We ran r2SCAN+rVV10 on a neutral As atom on N's site in hydrogen-covered AlN(0001) (H on three of every four top atoms, 1.00 nm² cell) (remark: includes a rearrangement of the surface) and found that its mean length of the As atom's bonds to the host (in the second atomic layer) is 2.36 Å and its mean length of the As atom's bonds to the host (in the fourth atomic layer) is 2.33 Å.